Calculated properties

| compound | theory | mean distance from the Bi site to its 6 nearest neighbours [Å] |
|---|---|---|
| monoclinic Ba2BiTaO6 | HSE06 | 2.341 |